Simulation summary

La₇BiSb₂N₂ (I4/mmm), fluorine dopant on a nitrogen site, 25% F by HSEsol -> N(E) within ~0.4 eV of EF 0.648 states/eV per atom
MgNi2Si2 (I4/mmm), Zn substituting for Si, 1 in 10 by PBEsol -> N(E) within ~0.4 eV of EF 0.471 states/eV per atom
kermesite (Sb₂OS₂) (P1̄), two-dimensional structure, 2 layers by HSE06+D3(BJ) -> calculated Eg 2.38 eV
Mg₃Pt₂PdGa₃(101̄0) surface (P6̄2m), 6.0 Å film by HSEsol (remark: doubtful: it includes the strain energy of another functional's geometry) -> γ_surf 1.43 J/m²
BaCaZnSe₃ (Cmcm), neutral selenium vacancy defect (6-fold site), 36-atom cell by r2SCAN -> maximum host-atom displacement 0.743 Å
MnFeAs(101̄0) surface (P6̄2m), 16.1 Å film by HSE06 -> calculated Eg 0.00 eV
RuWO5 (Pmma), (100) surface, 3.8 Å film by PBEsol -> electron work function 4.74 eV
MnPt4Fe5 (P4/m) by PBEsol -> crystallographic density Dx 13.94 g/cm^3, mean NN distance 2.624 Å, a 5.938 Å, c-axis lattice parameter 3.764 Å, mean bond length at the Fe site for 12-fold coordination 2.658 Å
MgTe2 (Pnnm), Se substituting for Te, 1 in 32 by HSE06 -> calculated largest Eg near the Fermi energy 1.464 eV, calculated energy gap between occupied and unoccupied states 1.464 eV
Cu7Al (Fm-3m), neutral Al vacancy, 32-atom cell by r²SCAN+D3(BJ) -> N(E) within ~0.4 eV of EF 0.287 states/eV per atom
InAl2As2Sb (Cm) by r2SCAN -> GH 35.06 GPa, polycrystalline Young's modulus (Hill) 88.62 GPa, VRH Poisson's ratio 0.264, polycrystalline longitudinal elastic wave velocity vl 4.889 km/s, transverse acoustic velocity vT in polycrystalline form 2.769 km/s, θD from the mean sound velocity 306.9 K
CaAl2O4 (P21/m), Ce substituting for Ca, 1 in 4 by PBEsol -> a 5.575 Å, b lattice parameter 3.771 Å, c-axis lattice parameter 7.184 Å, mean distance between the dopant and its 7 nearest neighbours 2.478 Å, lattice volume change on a per-atom basis 2.504 %
Ti5Si3O (P63/mcm), Zr substituting for Ti (8-fold site), 10% Zr by HSE06 -> N(E) within ~0.4 eV of EF 0.379 states/eV per atom
In₂AlSb₃(010) surface (Cmc2₁), 9.1 Å film by r2SCAN (remark: doubtful) -> N(E) within ~0.2 eV of EF 0.381 states/eV per atom
A15 Cr₃Si, platinum dopant on a silicon site, 1 in 8 by rev-vdW-DF2 (remark: doubtful: it includes the strain energy of another functional's geometry) -> substitutional energy 1.26 eV
VIr₃ (P6₃/mmc) by vdW-DF-cx (remark: doubtful: it includes the strain energy of another functional's geometry) -> heat of formation -0.52 eV/atom
PdNiGe (P4/nmm), bismuth dopant on a nickel site, 1 in 8 by PBEsol -> N(E) within ~0.4 eV of EF 0.468 states/eV per atom
Sr₆ZnIn (C2/m), potassium dopant on a strontium site (12-fold site), 1 in 24 by r2SCAN -> substitutional energy 0.41 eV
Cu₃N (Pm3̄m) by HSE12s -> calculated largest Eg near the Fermi energy 1.163 eV, calculated energy gap between occupied and unoccupied states 1.163 eV [lab value: optical gap 1.92 eV (anti-ReO3, UV-vis absorption)]
ZrNi₂Si₂ (I4/mmm), germanium dopant on a nickel site, 1 in 10 by r2SCAN -> a 3.744 Å, c-axis lattice parameter 9.809 Å, mean distance between the dopant and its 4 nearest neighbours 2.428 Å, lattice volume change on a per-atom basis 1.399 %
ScIrSn (P-62m) by PBEsol -> B0 121 GPa
BaTiBi₃(101̄0) surface (P6₃/mmc), 19.5 Å film by HSE06 -> electron work function 3.66 eV
Sc4AsS2 (Cmcm) by MACE-MPA-0 (machine-learned potential) -> GH 47.04 GPa, polycrystalline Young's modulus (Hill) 121.7 GPa, VRH Poisson's ratio 0.294, polycrystalline longitudinal elastic wave velocity vl 6.412 km/s, transverse acoustic velocity vT in polycrystalline form 3.463 km/s, θD from the mean sound velocity 429.1 K
Pt₂Si (P31m), iron dopant on a platinum site (11-fold site), 1 in 18 by PET-OMat-S (machine-learned potential) -> substitutional energy 0.80 eV
Y₂Cu₄AlGe₃ (C222), tin dopant on a germanium site (5-fold site), 1 in 9 by HSE06 -> substitutional energy 0.57 eV
VPdAu(110) surface (I4mm), 3.9 Å film by HSE06 (remark: doubtful) -> electron work function 4.47 eV
In2GaAlO6 (P1), neutral O vacancy (site 2 of 6), 30-atom cell by r2SCAN -> maximum host-atom displacement 0.855 Å
MoCu₂Ru₂Ni₃ (Pmm2) by r2SCAN -> heat of formation 0.18 eV/atom
RbIO3 (Pmn21), (110) surface, 10.9 Å film by rSCAN -> CBM depth below vacuum 2.23 eV
Sc₂Ni₃Zn(101̄0) surface (P6₃/mmc), 12.9 Å film by optB88-vdW -> electron work function 2.94 eV
BaB6 (Pm-3m), (110) surface, 15.0 Å film by vdW-DF3-opt1 (remark: doubtful: it includes the strain energy of another functional's geometry) -> γ_surf 2.90 J/m²
AuGaS₂(112̄0) surface (R3̄m), 5.4 Å film by PBEsol (remark: doubtful: the cell's symmetry or starting geometry may have kept it from a lower structure) -> γ_surf 0.45 J/m²